According to r²SCAN on rescaled PBEsol geometries, a free-standing 1.19 nm thick (0001) film of Co [P63/mmc] (6 atomic layers, with 9.6 F atoms/nm² adsorbed in an ordered layer on the top face, 300 K, current along [1-100]) (remark: not checked against measurements) has a width-normalised Sharvin conductance GSh/W of 13.7 G₀/nm, a conductance per unit cross-section in the ballistic limit of 0.882 ×10¹⁵ S/m², a ballistic conductance per area normalized to the bulk value of 0.857, a σ/σ_bulk (same constant τ) of 0.917 and a ratio of majority-spin to total ballistic conductance of 55 %.

At the PBEsol on rescaled r²SCAN geometries level, a free-standing 2.95 nm thick (001) film of NbAs [I41md] (20 atomic layers, unlike faces with the top one Nb-terminated, with 8.3 N atoms/nm² adsorbed in an ordered layer on the top face, 300 K, current along the more conductive in-plane <100> axis) (remark: not checked against measurements) shows a ballistic conductance per unit width for a Fermi level shift of -0.2 eV of 13.2 G₀/nm, a ballistic conductance per unit width for a Fermi level shift of -0.1 eV of 12.2 G₀/nm, a ballistic conductance per unit width for a Fermi level shift of +0.1 eV of 6.21 G₀/nm and a ballistic conductance per unit width for a Fermi level shift of +0.2 eV of 6.43 G₀/nm.

At the RPBE on rescaled r²SCAN geometries level, a free-standing 1.22 nm thick (100) film of PtAl [P213] (10 atomic layers, both faces Al/Pt-terminated and cut 0.92 Å above the next Al/Pt layer, with 4.2 Cl atoms/nm² adsorbed in an ordered layer on the top face, 300 K, current along the more conductive in-plane <100> axis) (remark: not checked against measurements) shows a width-normalised Sharvin conductance GSh/W of 4.16 G₀/nm, a conductance per unit cross-section in the ballistic limit of 0.261 ×10¹⁵ S/m², a ballistic conductance per area normalized to the bulk value of 1.13, a σ/σ_bulk (same constant τ) of 0.954 and a ballistic conductance ratio G/G_clean (same crystallographic direction) of 0.797.

According to PBEsol + non-self-consistent spin-orbit coupling on rescaled r²SCAN geometries, a free-standing 0.63 nm thick (110) film of TaC [Fm-3m] (4 atomic layers, 300 K, current along [001]) (remark: not checked against measurements) has a ballistic conductance per unit width for a Fermi level shift of -0.2 eV of 4.80 G₀/nm, a ballistic conductance per unit width for a Fermi level shift of -0.1 eV of 5.13 G₀/nm, a ballistic conductance per unit width for a Fermi level shift of +0.1 eV of 5.60 G₀/nm and a ballistic conductance per unit width for a Fermi level shift of +0.2 eV of 5.32 G₀/nm.

At the RPBE on rescaled r²SCAN geometries level, a freestanding 0.22 nm (0001) film of TaSi2 [#180] (1 atomic layer, 300 K, current along [10-10]) (remark: not checked against measurements; the relaxation wasn't fully converged) shows a ballistic conductance per unit width for a Fermi level shift of -0.2 eV of 5.67 G₀/nm, a ballistic conductance per unit width for a Fermi level shift of -0.1 eV of 5.98 G₀/nm, a ballistic conductance per unit width for a Fermi level shift of +0.1 eV of 5.10 G₀/nm and a ballistic conductance per unit width for a Fermi level shift of +0.2 eV of 4.36 G₀/nm.

At the PBEsol + non-self-consistent spin-orbit coupling on rescaled r²SCAN geometries level, a freestanding 0.85 nm (100) film of Mo2N [#141] (4 atomic layers, 300 K, current along [001]) (remark: not checked against measurements) shows a ballistic conductance per unit width for a Fermi level shift of -0.2 eV of 4.57 G₀/nm, a ballistic conductance per unit width for a Fermi level shift of -0.1 eV of 4.13 G₀/nm, a ballistic conductance per unit width for a Fermi level shift of +0.1 eV of 4.48 G₀/nm and a ballistic conductance per unit width for a Fermi level shift of +0.2 eV of 5.65 G₀/nm.

According to r²SCAN, a freestanding 0.8 nm (10-10) film of Al3Pt2 [#164] (7 atomic layers, both faces Al-terminated, 300 K, current along [1-210]) (remark: not checked against measurements) has a width-normalised Sharvin conductance GSh/W of 2.60 G₀/nm, a conductance per unit cross-section in the ballistic limit of 0.251 ×10¹⁵ S/m², a ballistic conductance per area normalized to the bulk value of 0.518 and a σ/σ_bulk (same constant τ) of 0.423.

According to r²SCAN, a free-standing 0.71 nm thick (001) film of Ru2Al3 [I4/mmm] (5 atomic layers, both faces Al-terminated and cut 1.26 Å above the next Ru layer, 300 K, current along [010]) (remark: not checked against measurements) has a ballistic conductance per unit width for a Fermi level shift of -0.2 eV of 5.69 G₀/nm, a ballistic conductance per unit width for a Fermi level shift of -0.1 eV of 5.12 G₀/nm, a ballistic conductance per unit width for a Fermi level shift of +0.1 eV of 4.33 G₀/nm and a ballistic conductance per unit width for a Fermi level shift of +0.2 eV of 4.13 G₀/nm.

At the PBEsol + non-self-consistent spin-orbit coupling on rescaled r²SCAN geometries level, a free-standing 1.78 nm thick (0001) film of Re [P63/mmc] (8 atomic layers, 300 K, current along [11-20]) (remark: not checked against measurements) shows a width-normalised Sharvin conductance GSh/W of 23.1 G₀/nm, a conductance per unit cross-section in the ballistic limit of 1.00 ×10¹⁵ S/m², a ballistic conductance per area normalized to the bulk value of 1.03 and a σ/σ_bulk (same constant τ) of 1.08.

At the RPBE on rescaled r²SCAN geometries level, a free-standing 1.17 nm thick (001) film of TaAs [I41md] (8 atomic layers, unlike faces with the top one Ta-terminated, with 8.4 N atoms/nm² adsorbed in an ordered layer on the top face, 300 K, current along the less conductive in-plane <100> axis) (remark: not checked against measurements) shows a ballistic conductance per unit width for a Fermi level shift of -0.2 eV of 6.64 G₀/nm, a ballistic conductance per unit width for a Fermi level shift of -0.1 eV of 6.95 G₀/nm, a ballistic conductance per unit width for a Fermi level shift of +0.1 eV of 3.59 G₀/nm and a ballistic conductance per unit width for a Fermi level shift of +0.2 eV of 2.72 G₀/nm.

At the PBEsol on rescaled r²SCAN geometries level, a freestanding 1.07 nm (111) film of AlSc [#221] (11 atomic layers, both faces Al-terminated, 300 K, current along [10-1]) (remark: not checked against measurements) shows a ballistic conductance per unit width for a Fermi level shift of -0.2 eV of 3.84 G₀/nm, a ballistic conductance per unit width for a Fermi level shift of -0.1 eV of 3.81 G₀/nm, a ballistic conductance per unit width for a Fermi level shift of +0.1 eV of 3.90 G₀/nm and a ballistic conductance per unit width for a Fermi level shift of +0.2 eV of 1.81 G₀/nm.

According to r²SCAN, a free-standing 2.9 nm thick (110) film of Mo [Im-3m] (13 atomic layers, with 7.1 F atoms/nm² adsorbed in an ordered layer on the top face, 300 K, current along [001]) (remark: not checked against measurements) has a ballistic conductance per unit width for a Fermi level shift of -0.2 eV of 38.0 G₀/nm, a ballistic conductance per unit width for a Fermi level shift of -0.1 eV of 39.2 G₀/nm, a ballistic conductance per unit width for a Fermi level shift of +0.1 eV of 39.0 G₀/nm and a ballistic conductance per unit width for a Fermi level shift of +0.2 eV of 40.0 G₀/nm.

At the r²SCAN level, a free-standing 2.32 nm thick (0001) film of VSi2 [P6222] (11 atomic layers, 300 K, current along [11-20]) (remark: not checked against measurements; magnetic here, unlike the bulk, perhaps spuriously) shows a ballistic conductance per unit width for a Fermi level shift of -0.2 eV of 8.95 G₀/nm, a ballistic conductance per unit width for a Fermi level shift of -0.1 eV of 8.40 G₀/nm, a ballistic conductance per unit width for a Fermi level shift of +0.1 eV of 8.20 G₀/nm and a ballistic conductance per unit width for a Fermi level shift of +0.2 eV of 8.99 G₀/nm.

According to PBEsol on rescaled r²SCAN geometries, a freestanding 1.06 nm (100) film of TiN [#225] (5 atomic layers, with 5.6 Cl atoms/nm² adsorbed in an ordered layer on the top face, 300 K, current along [011]) (remark: not checked against measurements) has a ballistic conductance per unit width for a Fermi level shift of -0.2 eV of 13.1 G₀/nm, a ballistic conductance per unit width for a Fermi level shift of -0.1 eV of 13.8 G₀/nm, a ballistic conductance per unit width for a Fermi level shift of +0.1 eV of 16.2 G₀/nm and a ballistic conductance per unit width for a Fermi level shift of +0.2 eV of 16.7 G₀/nm.

At the PBEsol on rescaled r²SCAN geometries level, a freestanding 3.92 nm (0001) film of Ta2N [#164] (24 atomic layers, both faces Ta-terminated and cut 1.26 Å above the next N layer, 300 K, current along [1-100]) (remark: not checked against measurements) shows a ballistic conductance per unit width for a Fermi level shift of -0.2 eV of 30.9 G₀/nm, a ballistic conductance per unit width for a Fermi level shift of -0.1 eV of 26.7 G₀/nm, a ballistic conductance per unit width for a Fermi level shift of +0.1 eV of 28.9 G₀/nm and a ballistic conductance per unit width for a Fermi level shift of +0.2 eV of 29.7 G₀/nm.

At the PBEsol + non-self-consistent spin-orbit coupling on rescaled r²SCAN geometries level, a freestanding 0.66 nm (100) film of TaN [#225] (3 atomic layers, 300 K, current along [001]) (remark: not checked against measurements) shows a width-normalised Sharvin conductance GSh/W of 12.2 G₀/nm, a conductance per unit cross-section in the ballistic limit of 1.44 ×10¹⁵ S/m², a ballistic conductance per area normalized to the bulk value of 1.02 and a σ/σ_bulk (same constant τ) of 0.631.

At the r²SCAN level, a freestanding 0.61 nm (11-20) film of Al3Cu2 [#164] (3 atomic layers, 300 K, current along [1-100]) (remark: not checked against measurements) shows a ballistic conductance per unit width for a Fermi level shift of -0.2 eV of 6.34 G₀/nm, a ballistic conductance per unit width for a Fermi level shift of -0.1 eV of 6.44 G₀/nm, a ballistic conductance per unit width for a Fermi level shift of +0.1 eV of 5.58 G₀/nm and a ballistic conductance per unit width for a Fermi level shift of +0.2 eV of 5.57 G₀/nm.

According to r²SCAN, a freestanding 1.65 nm (101) film of Pt2Si [#139] (15 atomic layers, both faces Pt-terminated and cut 0.82 Å above the next Si layer, 300 K, current along [010]) (remark: not checked against measurements) has a ballistic conductance per unit width for a Fermi level shift of -0.2 eV of 9.80 G₀/nm, a ballistic conductance per unit width for a Fermi level shift of -0.1 eV of 9.81 G₀/nm, a ballistic conductance per unit width for a Fermi level shift of +0.1 eV of 9.45 G₀/nm and a ballistic conductance per unit width for a Fermi level shift of +0.2 eV of 9.45 G₀/nm.

At the RPBE on rescaled r²SCAN geometries level, a freestanding 3.22 nm (010) film of ZrSi2 [#63] (21 atomic layers, both faces Si-terminated and cut 2.14 Å above the next Zr layer, 300 K, current along [001]) (remark: not checked against measurements) shows a width-normalised Sharvin conductance GSh/W of 16.6 G₀/nm, a conductance per unit cross-section in the ballistic limit of 0.398 ×10¹⁵ S/m², a ballistic conductance per area normalized to the bulk value of 1.04 and a σ/σ_bulk (same constant τ) of 0.932.

According to RPBE on rescaled r²SCAN geometries, a freestanding 0.81 nm (101) film of HfAl3 [#139] (D022 structure, 9 atomic layers, both faces Al-terminated and cut 0.90 Å above the next Al layer, 300 K, current along [010]) (remark: not checked against measurements; partly reconstructed from the ideal cut) has a ballistic conductance per unit width for a Fermi level shift of -0.2 eV of 4.98 G₀/nm, a ballistic conductance per unit width for a Fermi level shift of -0.1 eV of 3.76 G₀/nm, a ballistic conductance per unit width for a Fermi level shift of +0.1 eV of 3.52 G₀/nm and a ballistic conductance per unit width for a Fermi level shift of +0.2 eV of 4.58 G₀/nm.

At the r²SCAN level, a freestanding 2.29 nm (100) film of ZrN [#225] (10 atomic layers, 300 K, current along [001]) (remark: not checked against measurements) shows a width-normalised Sharvin conductance GSh/W of 28.7 G₀/nm, a conductance per unit cross-section in the ballistic limit of 0.971 ×10¹⁵ S/m², a ballistic conductance per area normalized to the bulk value of 0.925 and a σ/σ_bulk (same constant τ) of 0.833.

According to r²SCAN, a freestanding 3.11 nm (110) film of Al2Cu [#140] (29 atomic layers, both faces Al-terminated and cut 1.35 Å above the next Al layer, with 4.9 F atoms/nm² adsorbed in an ordered layer on the top face, 300 K, current along [001]) (remark: not checked against measurements) has a ballistic conductance per unit width for a Fermi level shift of -0.2 eV of 26.4 G₀/nm, a ballistic conductance per unit width for a Fermi level shift of -0.1 eV of 27.1 G₀/nm, a ballistic conductance per unit width for a Fermi level shift of +0.1 eV of 27.4 G₀/nm and a ballistic conductance per unit width for a Fermi level shift of +0.2 eV of 26.9 G₀/nm.

According to RPBE on rescaled r²SCAN geometries, a freestanding 1.17 nm (10-10) film of Ru [#194] (10 atomic layers, both faces Ru-terminated and cut 0.78 Å above the next layer, with 8.7 Cl atoms/nm² adsorbed in an ordered layer on the top face, 300 K, current along [1-210]) (remark: not checked against measurements; functionals differ widely on its moments; the adsorbed atoms are so close that they probably repel and overlap) has a width-normalised Sharvin conductance GSh/W of 18.2 G₀/nm, a conductance per unit cross-section in the ballistic limit of 1.19 ×10¹⁵ S/m², a ballistic conductance per area normalized to the bulk value of 0.829, a σ/σ_bulk (same constant τ) of 0.572, a ratio of majority-spin to total ballistic conductance of 51 % and a ballistic conductance ratio G/G_clean (same crystallographic direction) of 0.889.

According to RPBE on rescaled r²SCAN geometries, a freestanding 0.7 nm (100) film of Ru2Si [#62] (16 atomic layers, both faces Ru-terminated and cut 0.18 Å above the next Si layer, 300 K, current along [010]) (remark: not checked against measurements; functionals differ widely on its moments) has a width-normalised Sharvin conductance GSh/W of 7.05 G₀/nm, a conductance per unit cross-section in the ballistic limit of 0.770 ×10¹⁵ S/m², a ballistic conductance per area normalized to the bulk value of 1.04 and a σ/σ_bulk (same constant τ) of 0.773.